First-principles data

| Crystal | Space group | Case | Method | Minimum O-Si distance [angstrom] | Minimum O-Zr distance [angstrom] | O offset from the closest perfect-lattice Si position (a vacancy) [angstrom] |
|---|---|---|---|---|---|---|
| ZrSi2 | Cmcm | O trapped at a vacancy of Si, the lowest of the inequivalent Si sites, O next to 1 Si and 2 Zr | r²SCAN | 1.73 | 2.17 | 0.87 |